Computed values

Task: estimate the r²SCAN+rVV10 result for LaMgNi2Ga2 (space group P-3m1) (at 3 GPa).
Answer: D(E) averaged from about 0.2 eV below to about 0.2 eV above EF 0.551 states/eV per atom

Task: estimate the revTPSS result for gallium arsenide (GaAs) (space group P6_3/mmc, No. 194).
Answer: D(E) averaged from about 0.2 eV below to about 0.2 eV above EF 0.421 states/eV per atom and Fermi velocity averaged over the Fermi surface 8.124 10⁵ m/s